First-principles data

crystal	symmetry	measured	functional	remark	E_f [eV atom⁻¹]
tetragonal Sr2Pt3ZnGe4	P-4m2, No. 115	-	MS1	-	-0.76
IrRh6In	P4/mmm	-	PET-OMAD-S (machine-learned potential)	-	-0.09
rhombohedral CClN	R3m, No. 160	-	r²SCAN+D3(BJ)	-	0.29
orthorhombic ZrNb6C2N5	Imm2, No. 44	-	r²SCAN+SOC	doubtful: it includes the strain energy of another functional's geometry	-1.11
monoclinic Hf4SnSSe9	Cm, No. 8	-	rMS-RPBEl	doubtful: it includes the strain energy of another functional's geometry	-1.07
monoclinic NaCrHfTe4	Cm, No. 8	-	HSE06 hybrid DFT	doubtful: it includes the strain energy of another functional's geometry	-0.86
rhombohedral Mo2S3Se	R3m, No. 160	-	r²SCAN+D3(BJ)	-	-0.98
orthorhombic LuGe3	Cmcm, No. 63	-	GAM	doubtful: it relaxed to a cell whose proportions differ from the given one's by over 8%	-0.19
hexagonal MgCN2	P63/mmc, No. 194	MgCN2 (R-3m): formation enthalpy = -61 kcal/mol (298 K)	PET-OMat-S (machine-learned potential)	-	-0.71
C20H28O4	P-1	-	r²SCAN+D4	doubtful: it includes the strain energy of another functional's geometry	-0.19
cubic TaZn2	Fd-3m, No. 227	-	vdW-DF-cx	doubtful: it includes the strain energy of another functional's geometry	-0.22
tetragonal ZrCrAl6	P4/mmm, No. 123	-	r2SCAN meta-GGA	doubtful	-0.34